Formula	Symmetry	System	observed	Theory	Remark	E_surf [J/m^2]
BaIr2As2	I4/mmm	(001) surface	-	r²SCAN	-	0.59
cubic trinickel phosphide(110) slab	Pm-3m, No. 221	nonmagnetic calculation	-	GGA-PBE	-	1.07
cubic Y2RuPd(111) slab	Fm-3m, No. 225	-	-	r2SCAN+rVV10	-	1.67
orthorhombic ZrNbGe(001) slab	Pnma, No. 62	-	-	r²SCAN	-	2.23
cubic ThIr(211) slab	Pm-3m, No. 221	-	-	GGA-PBE	-	0.85
Mg2HfB4	R-3m	(0001) surface	-	r²SCAN	-	1.07
RaAl2Ge2	P4/nmm	(100) surface	-	r²SCAN	-	0.50
tetragonal CsCu2S2(103) slab	I4/mmm, No. 139	-	-	GGA-PBE	-	0.18
cubic LaPd2Tl(110) slab	Fm-3m, No. 225	-	-	r²SCAN	-	0.69
ScAlF6	R-3	(11-20) surface	-	r2SCAN+rVV10	-	1.07
KTh2Te6	Amm2	(001) surface	-	GGA-PBE	-	0.18
triclinic Nd3AlTi3O12(1-10) slab	P1, No. 1	-	-	r²SCAN	-	1.32
trigonal Be2ThN2(01-11) slab	P-3m1, No. 164	-	-	r²SCAN	-	1.02
tetragonal NbRh(100) slab	P4/mmm, No. 123	-	-	GGA-PBE	-	2.43
Li2PdSb	F-43m	(111) surface	-	r2SCAN+rVV10	-	0.75
tetragonal CsRb2BN2(101) slab	P42/mnm, No. 136	-	-	r2SCAN+rVV10	-	0.39
trigonal CsCu3Au6(0001) slab	P-31m, No. 162	-	-	GGA-PBE	-	0.24
hexagonal BaZnGe(0001) slab	P-6m2, No. 187	-	-	GGA-PBE	-	0.68
YZrOs4	P-3m1	(10-10) surface	-	GGA-PBE	-	2.35
rhombohedral barium carbodiimide(01-12) slab	R-3m, No. 166	-	-	r2SCAN+rVV10	-	0.40
Nd2MgN2Se	P63/mmc	(10-10) surface	-	r²SCAN	may be polar	0.90
NbOCl3	C2/c	(110) surface	-	r2SCAN+rVV10	-	0.15
monoclinic Zr11Te8(101) slab	C2/m, No. 12	-	-	r2SCAN+rVV10	-	0.41
MgO	P63/mmc	(10-10) surface	MgO (Fm-3m): surface energy = 1.2 J/m² (298 K)	r²SCAN	-	1.69